Simulation summary

Q: What does PBEsol+DMFT give for the (110) surface of Pd3CuZn (space group Cmcm) (7.9 Å film) (remark: doubtful: differences from other cells or methods may come from unequal k-meshes, smearings or other settings)?
A: The quasi-particle mass in units of the bare band mass is 1.002.

Q: What does PBEsol+DMFT give for the (10-10) surface of FeCo5 (space group P-3m1) (6.8 Å film)?
A: The quasi-particle mass in units of the bare band mass is 2.633.

Q: What does PBEsol+DMFT give for Rh2SmSi2 (space group Fmmm, no. 69)?
A: The quasi-particle mass in units of the bare band mass is 1.041.

Q: What does PBEsol+DMFT give for a sheet of SnVS2Se2 (space group P2/m, no. 10) (2 monolayers) (remark: doubtful: the cells may differ in a second way, such as a distortion that only some of them made, so their differences needn't come from the stated change)?
A: The quasi-particle mass in units of the bare band mass is 1.704.

Q: What does PBEsol+DMFT give for GaZnFe4(100) surface (space group C2/m, no. 12) (7.0 Å thick layer)?
A: The quasi-particle mass in units of the bare band mass is 2.629.

Task: estimate the PBEsol+DMFT result for VMoW2O8 (space group Cmm2, no. 35).
Answer: quasi-particle mass in units of the bare band mass 1.647